Calculated properties

| formula | system | theory | remark | energy of the transition state relative to the neutral passivated site alone and a free H atom [eV] | energy of the final state relative to the neutral passivated site alone and a free H atom [eV] |
|---|---|---|---|---|---|
| As dangling bond (backed by two Ga and one As) near the interface of Al2O3 on As-terminated GaAs(001) | 1.6 Å into the GaAs from interface 2, the lower As-terminated (001) face of GaAs against Al2O3, total charge 0, reaction: As• + H2 → As-H + H | HISS | one path at one site in one model; the bonds that change differ from those named; the released atom ends up bonded, not free; not checked against measurements | -1.71 | -2.21 |